| compound | symmetry | functional | result |
|---|---|---|---|
| O8Te3Yb | #2 | r2SCAN | average QTAIM atomic volume of Yb 13.3 Å3; average QTAIM atomic volume of Te 13.9 Å3; average QTAIM atomic volume of O 13.3 Å3 |
| AuScS2 | R-3m | r2SCAN shifted to the HSE06 gap | refractive index for 589 nm light polarised normal to the c axis 2.64; index of refraction along c at a wavelength of 589 nm 2.95 |